First-principles data

With DFT (r2SCAN), we obtain for YGeS(101) surface in P4/nmm (slab thickness = 10.3 Å) a specific surface energy of 0.91 J/m^2. With DFT (r2SCAN), we obtain for Sc2PAs(11-20) surface in R-3m (slab thickness = 7.5 Å) a specific surface energy of 1.52 J/m^2. With r2SCAN+rVV10, we obtain for Ni5Ga2Si(100) surface in I4/mmm (slab thickness = 7.3 Å) (remark: doubtful: it includes the strain energy of another functional's geometry) a specific surface energy of 2.01 J/m^2. Calculations on L1₂-ordered Pd3Ag(111) surface (slab thickness = 6.8 Å) with vdW-DF-cx (remark: doubtful: it includes the strain energy of another functional's geometry) yield a specific surface energy of 1.74 J/m^2. Calculations on Ca2CdO3(10-10) surface in P-3m1 (slab thickness = 8.8 Å) with HSEsol (remark: doubtful: it includes the strain energy of another functional's geometry) yield a specific surface energy of 1.94 J/m^2. With r2SCAN+D3(BJ), we obtain for Si2CGe(110) surface in Fmm2 (slab thickness = 13.0 Å) (remark: doubtful: it includes the strain energy of another functional's geometry) a specific surface energy of 1.33 J/m^2. Calculations on potassium metathioborate(11-20) surface in R-3c (slab thickness = 7.8 Å) with HSE12s (remark: doubtful: it includes the strain energy of another functional's geometry) yield a specific surface energy of 0.22 J/m^2. With OFR2, we obtain for YCo4Sn6(001) surface in I-42m (slab thickness = 9.3 Å) (remark: doubtful: it includes the strain energy of another functional's geometry) a specific surface energy of 1.12 J/m^2.